La-Pt-Al compound LaPt$_4$Al$_3$ in R$\bar{3}$m / r2SCAN-L / density of states within about 0.2 eV of the Fermi energy 0.270 states/eV per atom
Mg-Sc-Cu compound Mg$_3$Sc$_3$Cu$_2$ in P$\bar{6}$2m / PBEsol / density of states within about 0.2 eV of the Fermi energy 0.957 states/eV per atom
HfBC in P63/mmc / PBEsol / density of states within about 0.2 eV of the Fermi energy 0.374 states/eV per atom / isotropic shear modulus μ (Hill approximation) 188.3 GPa / VRH-averaged elastic modulus E 458.8 GPa / C11 611.4 GPa / C12 126.3 GPa / C13 165.8 GPa
TiRh2Zn in P4/mmm / HSE06 / density of states within about 0.2 eV of the Fermi energy 0.163 states/eV per atom / mean Fermi velocity ⟨v$_F$⟩ 3.890 10⁵ m/s / isotropic shear modulus μ (Hill approximation) 94.17 GPa / VRH-averaged elastic modulus E 244.7 GPa / C11 329.4 GPa / C12 166.7 GPa